First-principles data

[r2SCAN meta-GGA] VNbP2 [Pmc21, #26]: volumetric mass density = 5.716 g cm⁻³, average nearest-neighbor distance = 2.406 Å, unit-cell edge length a = 3.288 Å, lattice parameter b = 6.263 Å, c-axis length = 5.807 Å, mean Nb-site bond distance (CN = 10) = 2.724 Å
[HSE06 hybrid DFT] ScAuS2 [R3m, #160]: volumetric mass density = 6.147 g cm⁻³, average nearest-neighbor distance = 2.463 Å, unit-cell edge length a = 3.750 Å, c-axis length = 20.36 Å, minimum nearest-neighbour distance for Au = 2.338 Å
[r2SCAN meta-GGA] Mg4SnSiO8 [F-43m]: volumetric mass density = 4.262 g cm⁻³, average nearest-neighbor distance = 1.868 Å, unit-cell edge length a = 8.338 Å, average bond length from Si to its 4 closest atoms = 1.690 Å, average bond length from Sn to its 4 closest atoms = 1.938 Å
[r2SCAN meta-GGA] BaCa2LaAu [P4/mmm, #123]: volumetric mass density = 4.422 g cm⁻³, average nearest-neighbor distance = 3.196 Å, unit-cell edge length a = 5.964 Å, c-axis length = 5.842 Å, mean Au-site bond distance (CN = 6) = 2.962 Å
[r2SCAN meta-GGA] GePb3C3Sn [R3m]: volumetric mass density = 8.240 g cm⁻³, average nearest-neighbor distance = 2.300 Å, unit-cell edge length a = 3.584 Å, c-axis length = 46.13 Å, average Pb-site bond length (first coordination sphere) = 2.279 Å
[HSE06+D3] AlClBrI [P21/m, #11]: volumetric mass density = 2.755 g cm⁻³, average nearest-neighbor distance = 2.207 Å, unit-cell edge length a = 6.947 Å, lattice parameter b = 7.247 Å, c-axis length = 7.349 Å, conventional unit-cell parameter β = 118.7 °
[r2SCAN meta-GGA] MoZn8 [I4/mmm, #139]: volumetric mass density = 8.126 g cm⁻³, average nearest-neighbor distance = 2.661 Å, unit-cell edge length a = 8.196 Å, c-axis length = 3.766 Å, mean Zn-site bond distance (CN = 12) = 2.706 Å
[r2SCAN+D3(BJ)] As3PTe6 [Pm]: volumetric mass density = 6.044 g cm⁻³, unit-cell edge length a = 7.000 Å, lattice parameter b = 4.002 Å, c-axis length = 10.24 Å, conventional unit-cell parameter β = 102.0 °
[DFT (PBEsol)] Lu2Ni2Ga [Immm, #71]: volumetric mass density = 10.53 g cm⁻³, average nearest-neighbor distance = 2.563 Å, unit-cell edge length a = 4.074 Å, lattice parameter b = 5.206 Å, c-axis length = 7.983 Å, mean Lu-site bond distance (CN = 15) = 3.077 Å
[r2SCAN meta-GGA] W2MoRu [Fm-3m]: volumetric mass density = 15.34 g cm⁻³, average nearest-neighbor distance = 2.708 Å, unit-cell edge length a = 6.254 Å, mean W-site bond distance (CN = 8) = 2.708 Å
[r2SCAN meta-GGA] SrMg2As2O8 [R-3, #148]: volumetric mass density = 4.365 g cm⁻³, average nearest-neighbor distance = 1.835 Å, unit-cell edge length a = 4.986 Å, c-axis length = 21.95 Å
[r2SCAN meta-GGA] AgLa2Y [I-4m2, #119]: volumetric mass density = 6.586 g cm⁻³, average nearest-neighbor distance = 3.376 Å, unit-cell edge length a = 4.775 Å, c-axis length = 10.50 Å, mean Ag-site bond distance (CN = 12) = 3.491 Å
[r2SCAN meta-GGA] Ti4RhCu3 [P4mm]: volumetric mass density = 7.012 g cm⁻³, average nearest-neighbor distance = 2.573 Å, unit-cell edge length a = 4.373 Å, c-axis length = 6.007 Å, mean Rh-site bond distance (CN = 14) = 2.801 Å
[r2SCAN meta-GGA] MgCdSn2Bi4 [I-4]: volumetric mass density = 6.612 g cm⁻³, average nearest-neighbor distance = 2.900 Å, unit-cell edge length a = 6.749 Å, c-axis length = 13.34 Å, mean Bi-site bond distance (CN = 4) = 2.911 Å
[DFT (PBEsol)] ZrPtAg [I4mm, #107]: volumetric mass density = 12.37 g cm⁻³, average nearest-neighbor distance = 2.791 Å, unit-cell edge length a = 3.493 Å, c-axis length = 8.668 Å, mean Zr-site bond distance (CN = 14) = 3.044 Å
[DFT (PBEsol)] CTi2 [P-3m1]: volumetric mass density = 4.607 g cm⁻³, average nearest-neighbor distance = 2.097 Å, unit-cell edge length a = 3.032 Å, c-axis length = 4.877 Å, average bond length from Ti to its 3 closest atoms = 2.097 Å